Computed values

At the r2SCAN level, Sc3Al2GaN6 in Pmm2, no. 25 (in the Sc3Al2InN6 lattice) shows a CBM effective mass of 0.42 mₑ.

According to r2SCAN, Sr2ZrTiO6 in Fm-3m, no. 225 (+1% equibiaxial strain in (111)) has a CBM effective mass of 0.64 mₑ.

According to r2SCAN, Sb2Hf2O7 in Fd-3m, no. 227 has a CBM effective mass of 0.49 mₑ.

According to rSCAN, GaB5As6 in Pmm2, no. 25 has a CBM effective mass of 0.29 mₑ.

According to PBE, Y2ScAlO6 in Fm-3m has a CBM effective mass of 0.50 mₑ.

According to PBEsol, HfZr2TiO8 in Pm, no. 6 (uniaxial strain ∥ [100]: +3.6%) has a CBM effective mass of 1.11 mₑ.

At the PBE level, Pb4SnTe5 in I4/mmm, no. 139 shows a CBM effective mass of 0.14 mₑ.

At the PBE level, ScAl3B2N6 in P3m1, no. 156 (remark: doubtful: the result may have an error that comes from the set-up or the analysis) shows a CBM effective mass of 1.86 mₑ.